Computed values

At the r2SCAN meta-GGA level, the (116) surface plane of Fe3Co4Si in I4/mmm shows a surface energy γ of 2.68 J m-2.
According to r2SCAN+rVV10, the (131) surface of Tl2S3 in Cc has a surface energy γ of 0.35 J m-2.
According to r2SCAN meta-GGA, the (001) surface plane of HfVSi in P4/nmm has a surface energy γ of 2.44 J m-2.
According to r2SCAN meta-GGA, the (10-1) surface plane of YZr4O9 in P1 has a surface energy γ of 0.95 J m-2.
According to r2SCAN meta-GGA, the (111) surface plane of Mg3Ni in P42/mnm (spin polarization neglected) has a surface energy γ of 1.05 J m-2.
According to r2SCAN+rVV10, the (11-23) surface of HgCd4Te5 in R3m has a surface energy γ of 0.40 J m-2.
According to r2SCAN meta-GGA, the (210) surface plane of WSi in P213 has a surface energy γ of 2.53 J m-2.
At the r2SCAN meta-GGA level, the (103) surface of Ti2Ni in I4/mmm (no spin) shows a surface energy γ of 2.00 J m-2.